Compound  Space group  Case  Method  Result
Zr2PdPt3Al2  P3m1  -  DFT (r2SCAN)  DOS near EF (about ±0.2 eV) 0.541 states/eV per atom
Mo2Mn3Si  R-3m  lattice parameters set to Nb2Mn3Si values  SevenNet-l3i5 (machine-learned potential)  frequency of the lowest Γ-point optical mode (negative values denote imaginary frequencies) 74.55 cm⁻¹